TiHf$_{6}$C$_{5}$N$_{2}$ (Cm), neutral nitrogen vacancy defect (next to 6 Hf), calculated in a cell of 42 atoms by PBEsol => electronic DOS in a window of about ±0.4 eV centered on the Fermi energy 0.200 states/eV per atom
Cu$_{4}$Zn$_{3}$ intermetallic (R$\bar{3}$) by WC => electronic DOS in a window of about ±0.4 eV centered on the Fermi energy 0.272 states/eV per atom
Y3VPd12 (P4/mmm), neutral Y vacancy (site 2 of 2), 32-atom cell by PBEsol => electronic DOS in a window of about ±0.4 eV centered on the Fermi energy 0.738 states/eV per atom
Nb5Te4 (I4/m), Na substituting for Nb (12-fold site), 1 in 15 by PBEsol => electronic DOS in a window of about ±0.4 eV centered on the Fermi energy 0.655 states/eV per atom
copper gallium telluride Cu$_{4}$GaTe$_{5}$ (Cm), neutral gallium-on-copper antisite defect (site 1 of 4), calculated in a cell of 30 atoms by PBEsol => electronic DOS in a window of about ±0.4 eV centered on the Fermi energy 0.453 states/eV per atom
Pt$_{3}$CuAl$_{2}$ intermetallic (P4/mmm), zinc-for-copper substitution, substituted fraction x = 1/4 by r²SCAN+SOC => electronic DOS in a window of about ±0.4 eV centered on the Fermi energy 0.298 states/eV per atom
CaY2HfP4 (P2/m) by r2SCAN => electronic DOS in a window of about ±0.4 eV centered on the Fermi energy 0.127 states/eV per atom
La2Ru2CGe2 (C2/m), Ca substituting for La, 1 in 8 by r²SCAN+SOC => electronic DOS in a window of about ±0.4 eV centered on the Fermi energy 0.475 states/eV per atom
TiHfAsP (P6$_{3}$mc), neutral titanium interstitial, calculated in a cell of 32 atoms by PBEsol => electronic DOS in a window of about ±0.4 eV centered on the Fermi energy 0.395 states/eV per atom
vanadium telluride V$_{3}$Te$_{2}$ (I4/mmm), sulfur-for-tellurium substitution, substituted fraction x = 1/10 by HSE06+D3(BJ) => electronic DOS in a window of about ±0.4 eV centered on the Fermi energy 0.539 states/eV per atom
titanium aluminum antimonide Ti$_{10}$Al$_{3}$Sb$_{3}$ (P$\bar{6}$2m), arsenic-for-antimony substitution, substituted fraction x = 1/6 by r²SCAN+SOC => electronic DOS in a window of about ±0.4 eV centered on the Fermi energy 0.766 states/eV per atom
Co6HfGe4 (P-6m2) by AM05 => electronic DOS in a window of about ±0.4 eV centered on the Fermi energy 0.806 states/eV per atom
CsCl-type InPd by HSE06 => electronic DOS in a window of about ±0.4 eV centered on the Fermi energy 0.264 states/eV per atom
RuPtNi$_{2}$Al$_{4}$ intermetallic (P4mm) by r2SCAN => electronic DOS in a window of about ±0.4 eV centered on the Fermi energy 0.368 states/eV per atom
hafnium zirconium titanium nitride HfZr$_{5}$TiN$_{7}$ (Cm), boron-for-nitrogen substitution (site 6 of 7), substituted fraction x = 1/21 by r2SCAN => electronic DOS in a window of about ±0.4 eV centered on the Fermi energy 0.321 states/eV per atom
palladium platinum nickel germanide Pd$_{3}$Pt$_{2}$NiGe$_{3}$ (Pm), zinc-for-platinum substitution (4-fold site), substituted fraction x = 1/8 by TM => electronic DOS in a window of about ±0.4 eV centered on the Fermi energy 0.214 states/eV per atom
CsCl-type AlIr by LDA (remark: doubtful) => electronic DOS in a window of about ±0.4 eV centered on the Fermi energy 0.334 states/eV per atom
La$_{3}$Sb$_{2}$S (P$\bar{3}$m1), neutral sulfur vacancy defect, calculated in a cell of 24 atoms by r2SCAN => electronic DOS in a window of about ±0.4 eV centered on the Fermi energy 0.441 states/eV per atom
V$_{6}$PtIn intermetallic (Pm$\bar{3}$), neutral indium vacancy defect, calculated in a cell of 32 atoms by r²SCAN+rVV10 => electronic DOS in a window of about ±0.4 eV centered on the Fermi energy 1.183 states/eV per atom
W$_{3}$NbSe$_{5}$Te$_{3}$ (Cm), neutral tellurium vacancy defect (site 3 of 3), calculated in a cell of 24 atoms by HSE06 => electronic DOS in a window of about ±0.4 eV centered on the Fermi energy 0.285 states/eV per atom
Sc$_{8}$Hf$_{2}$Zr intermetallic (P$\bar{1}$) by SOGGA11 => electronic DOS in a window of about ±0.4 eV centered on the Fermi energy 1.584 states/eV per atom
beta-MoB2 (R-3m) by HSE06 => electronic DOS in a window of about ±0.4 eV centered on the Fermi energy 0.253 states/eV per atom
scandium iridium boride Sc$_{2}$Ir$_{5}$B$_{4}$ (Fmmm) by rMS-RPBEl => electronic DOS in a window of about ±0.4 eV centered on the Fermi energy 0.286 states/eV per atom
V$_{7}$Ru intermetallic (Im$\bar{3}$m) by SCAN => electronic DOS in a window of about ±0.4 eV centered on the Fermi energy 1.288 states/eV per atom